Calculations on rock-salt LiF with DFT-LDA yield an E$_f$ of -3.13 eV atom⁻¹. As measured, it has a formation enthalpy of -147.45 kcal/mol, or -3.197 eV/atom (single crystal, 298.15 K).